{"compound": "InGaSe2", "system": "sheet, two layers, parallel, Se over In", "method": "PBE0@PBE", "remark": "doubtful", "E_vac − E_CBM [eV]": 4.13}
{"compound": "BiSbSeTe2", "system": "two-dimensional structure, two monolayers stacked with a 180° twist, tellurium above selenium", "method": "PBEsol+D3", "remark": "doubtful", "E_vac − E_CBM [eV]": 4.54}
{"compound": "tin sulfide SnS2", "system": "two-dimensional structure, two monolayers in the same orientation, sulfur above tin", "method": "PBE+D3(BJ)", "E_vac − E_CBM [eV]": 5.38}
{"compound": "PtSSe", "system": "two-dimensional structure, two monolayers stacked with a 180° twist, selenium above platinum", "method": "DFT (LDA)", "remark": "doubtful", "E_vac − E_CBM [eV]": 5.47}
{"compound": "calcium chloride CaCl2", "system": "two-dimensional structure, parallel-stacked bilayer, Cl on top of Cl", "method": "PBE+D3(BJ)", "E_vac − E_CBM [eV]": 2.47}
{"compound": "Sb2Se2Te", "system": "two-dimensional structure, two monolayers stacked with a 180° twist, selenium above tellurium", "method": "PBE+D3", "remark": "doubtful", "E_vac − E_CBM [eV]": 3.92}
{"compound": "indium gallium telluride InGaTe2", "system": "two-dimensional structure, two monolayers stacked with a 180° twist, tellurium above indium", "method": "r²SCAN+D3(BJ)", "remark": "doubtful", "E_vac − E_CBM [eV]": 4.17}
{"compound": "molybdenum selenide MoSe2", "system": "two-dimensional structure, double layer, interlayer rotation 180°, Se–Se eclipsed across the interface", "method": "DFT (r2SCAN)", "E_vac − E_CBM [eV]": 3.95}
{"compound": "MoSeTe", "system": "sheet, two layers, parallel, Te over Mo", "method": "HSE06@PBE", "remark": "doubtful", "E_vac − E_CBM [eV]": 4.43}
{"compound": "molybdenum telluride MoTe2", "system": "two-dimensional structure", "method": "r²SCAN+rVV10", "E_vac − E_CBM [eV]": 3.82}
{"compound": "PtSe2", "system": "sheet", "method": "PBE+D3(BJ)", "E_vac − E_CBM [eV]": 4.32}
{"compound": "lead chloride PbCl2", "system": "two-dimensional structure, two monolayers in the same orientation, chlorine above lead", "method": "DFT (r2SCAN)", "E_vac − E_CBM [eV]": 4.13}
{"compound": "Al2SeS", "system": "sheet, two layers, parallel, Se over Al", "method": "revPBE+D3(BJ)", "remark": "doubtful", "E_vac − E_CBM [eV]": 4.03}
{"compound": "AsSbSe2Te", "system": "two-dimensional structure, parallel-stacked bilayer, Se on top of Se", "method": "vdW-DF-cx", "remark": "doubtful", "E_vac − E_CBM [eV]": 4.97}
{"compound": "GeC", "system": "sheet, two layers, parallel, C over Ge", "method": "DFT (PBEsol)", "remark": "doubtful", "E_vac − E_CBM [eV]": 2.60}
{"compound": "tin oxide SnO2", "system": "two-dimensional structure, parallel-stacked bilayer, O on top of O", "method": "r²SCAN+D3(BJ)", "E_vac − E_CBM [eV]": 5.75}